First-principles data

r2SCAN+rVV10 run on pristine Co(0001) slab, band of the in-plane vibration of H bonded to three Co (2 modes per cell) at the reacting site after the step aniline → NHPh* + H* (aniline dissociates at a bond to H), cell covering 0.8 square nanometres (remark: such values missed their lab check in r2SCAN+rVV10; the product may have lower forms) finished: harmonic wavenumber (intensity-weighted mean) = 856 cm-1, harmonic wavenumber with D in place of H = 607 cm-1
RPBE//rev-vdW-DF2 run on dissociation of adsorbed CH3CH2I into adsorbed CH2CH2I and H on F-precovered Ir(111) (11.6 F atoms per nm²), 1.03 nm² of surface per periodic cell (remark: any barrier to entering the layer is left out) finished: energy of the transition state relative to the gas-phase reactant = 0.42 eV
harmonic transition-state theory on RPBE//rev-vdW-DF2 run on the reaction Al(CH3CH(CH2)CH3)(EtCp)* → Al(CH3CH(CH2)CH3)* + (EtCp)* on Al-terminated NiAl(100) (remark: no saddle, as the path falls straight to the products) finished: log10 of the backward rate constant in s⁻¹ (300 °C, per site at unit coverages) = -1.2
HSE06-D3(BJ)//r2SCAN+rVV10 with a ωB97M-V cluster correction run on SiO2(101) (α-cristobalite, 4.9 single silanols/nm²), reaction O-AlMe2* + H2O2 → O-AlMe(OOH)* + CH4 (co-reactant's ligand exchange; following O-H* + AlMe3 → O-AlMe2* + CH4; the grafted Al is bonded to one O and one OH of the surface), calculated in a cell of 1.63 square nanometers (remark: not checked against measurements; includes a rearrangement after desorption) finished: desorption energy of the gaseous product = -0.15 eV
PBEsol on r2SCAN geometries run on Au at an Ta site in a-Ni50Ta50, average over sites (remark: not checked against measurements; a learned potential made the glass; only 2 sites gave a value; sites were chosen for an easy hop of the host's atom) finished: binding energy to a neighbouring Ta vacancy (positive if they attract) = 0.04 eV, barrier to hop into a neighbouring Ta vacancy = 0.34 eV
LAK on r2SCAN geometries run on amorphous GaZnO_x (Ga/Zn = 2/1), O atom (bonded to 1 Ga and 3 Zn; 3.45 Å from the defect) at an O vacancy with one H 3.0 Å away (charge -1; as H on metal; the missing O was bonded to 2 Ga and 2 Zn; the metals nearest to the vacant site are Ga at 1.1 Å, Ga at 1.7 Å, Zn at 2.5 Å, Ga at 3.2 Å and Zn at 3.4 Å) (remark: such values missed their lab check; a learned potential made the glass; metals trap two of the electrons; includes a lasting rearrangement of the glass; the sign means little, as η is near 1) finished: quadrupole coupling C_Q of ¹⁷O = 3.51 MHz
B3LYP-D4/C-PCM run on the first transition state in the aqueous cleavage of the Ta-O bond of TaO(OH)2-OTaO(OH)2 (a cluster model of Ta2O5) by two HF, 3 further explicit waters, etchant at 1 mol/L, its parts already together, a path on which the metal first binds the new group; at this point: Ta-F forms and H transfer finished: magnitude of the imaginary frequency = 73 cm-1
TASK run on Si-Si + O complex at a regular bond near the Si4O5N2/Si(001) interface, depth in a-Si4O5N2 = 0.1 Å, relative to interface 2 (remark: one site in one model; one charge is only metastable; the same calculation in HSE06 missed its lab check) finished: transition level above valence band of Si (+2/+1) = -0.14 eV
optB86b-vdW run on PtSSe (S-Pt-Se from the top) on ZrS2 in the AbC BcA stacking, stacking sequence read from the bottom up, capital letters denote anions, lattice-matched by strain (remark: not checked against measurements; sensitive to the choice of valence shells) finished: energy relative to AbC AbC stacking = 24.85 meV per unit cell, interlayer spacing between the facing atomic planes = 3.070 Å
GGA-PBEsol run on a-InGaZnO4 (6.9 OH/nm²), band of the Al-Cl stretch of Cl bonded to Al (one mode per cell) at the reacting site after the step O-AlCl2* + H2O → O-AlCl(OH)* + HCl (earlier: AlCl3 monomer binds at O-H and loses Cl as HCl), cell covering 1.2 square nanometres (remark: such values missed their lab check in r2SCAN+rVV10; one small patch, and a learned potential made the glass; the product may have lower forms) finished: harmonic wavenumber = 519 cm-1
r²SCAN run on amorphous GaZnO_x (Ga/Zn = 5/1), O atom (bonded to 3 Ga; 2.97 Å from the defect) at an O vacancy (charge +2; the missing O was bonded to 3 Ga; nearest metals Ga at 1.9 Å, Ga at 2.6 Å, Ga at 2.8 Å, Ga at 3.0 Å and Ga at 3.0 Å) (remark: not checked against measurements; a learned potential made the glass; includes a lasting rearrangement of the glass; without the cell's charged background, about 0.2 eV higher per unit of positive charge; with the core hole its sign may differ) finished: initial-state O 1s binding-energy shift (relative to its element's mean in the defect-free film) = -0.44 eV, initial-state O 1s binding-energy shift (relative to the same atom without the defect) = -0.02 eV
r2SCAN on r2SCAN+rVV10 geometries run on hydroxylated m-HfO2(-111) with 2.3 terminal OH, 2.3 bridging OH and 2.3 H2O per nm², C atom (in C5HF6O2; bonded to H and 2 C) of reacted hexafluoroacetylacetone (enol) (split into C5HF6O2 (on Hf) and H (on O)), adsorbed at an areal density of 0.76/nm² (remark: other products may be lower) finished: Bader charge of C (ground state) = 0.06 e, Bader charge of C (with the core hole, counting its charge) = -1.22 e, adsorbate's gain of Bader electrons with the core hole (which overstates the charge transfer) = 0.13
r²SCAN run on amorphous phase of In-Ga-Zn-O with 1:3:2 cation stoichiometry, In atom (bonded to 5 O; 3.94 Å from the defect) at an O vacancy (charge +2; the missing O was bonded to 1 In, 1 Ga and 2 Zn; nearest metals Ga at 2.0 Å, Zn at 2.1 Å, Zn at 2.5 Å, In at 2.7 Å and Ga at 3.5 Å) (remark: such values missed their lab check, which had only other elements; a learned potential made the glass; includes a lasting rearrangement of the glass) finished: quadrupole coupling C_Q of ¹¹⁵In = 201 MHz, field-gradient asymmetry η = 0.39
CCSD(T)//ωB97X-D3(BJ) run on gas-phase dissociative electron attachment e⁻ + SiCpF3 → SiCpF2 + F⁻ (remark: not checked against measurements) finished: thermochemical threshold energy at 0 K = 3.69 eV
PBE0-D3(BJ) on r2SCAN+rVV10 geometries run on amorphous Zn2SiO4, reaction Si-O + H2 → Si-H + H-O of one molecule with one Si-O bond, at one 1.65 Å bond picked for a low product, with the attacked Si bonded to 4 O, and the leaving O to 1 Si and 2 Zn at angles of 91° and 111° to the bond (remark: not checked against measurements; a learned potential made the glass; the search is unsure in glasses with a metal) finished: energy of the molecule beside the bond before it reacts (relative to the free gas and the empty glass) = 0.16 eV
HSE06 ΔSCF on r2SCAN geometries run on amorphous phase of In-Ga-Zn-O with 1:1:2 cation stoichiometry, O atom (of those within 4 Å) whose 1s level changes most at an O vacancy (charge +2) (remark: not checked against measurements; a learned potential made the glass; without the cell's charged background, about 0.2 eV higher per unit of positive charge; some sites aren't minima in HSE06; most sites include a lasting rearrangement of the glass) finished: core-level O 1s binding-energy shift (relative to its element's mean in the defect-free film, mean over 35 sites) = 0.35 eV, core-level O 1s binding-energy shift (relative to its element's mean in the defect-free film, lowest of 35 sites) = -0.96 eV, core-level O 1s binding-energy shift (relative to its element's mean in the defect-free film, highest of 35 sites) = 1.14 eV, core-level O 1s binding-energy shift (relative to its element's mean in the defect-free film, mean over the 3 sites where it's bonded to 1 Ga and 2 Zn) = 0.17 eV, core-level O 1s binding-energy shift (relative to its element's mean in the defect-free film, mean over the 5 sites where it's bonded to 1 Ga and 3 Zn) = 0.76 eV, core-level O 1s binding-energy shift (relative to its element's mean in the defect-free film, mean over the 3 sites where it's bonded to 2 In and 2 Zn) = 0.34 eV